At the r²SCAN level, cubic CdF2 shows a formation enthalpy of -2.50 eV/atom. In the lab, CdF2 (Fm-3m) shows a formation enthalpy of -700.4 kJ/mol, or -2.42 eV/atom (298 K, fluorine bomb calorimetry).
At the HSE06 level, AgZnInSe3 in Cc (carriers: holes) shows a smallest eigenvalue of the HSE06 hole effective mass tensor of 0.29 m_0, a HSE06-calculated hole mass mh along the highest-mass direction of 1.98 m_0, an assured hole density-of-states effective mass (HSE06) of 0.76 m_0, a Nv*K* for holes (HSE06) of 1.3, an assured hole Fermi surface complexity factor (HSE06) of 1.3 and a minimum same-k energy spacing between the topmost valence band and the next near the valence band maximum in HSE06 of 0.06 eV.
At the r2SCAN+rVV10 level, the (311) surface of AgIn5S8 in F-43m shows an E_surf of 0.59 J m-2.
At the r2SCAN+U level, Ca3FeSi2O8 in Pmc21 shows a compression modulus of 105 GPa.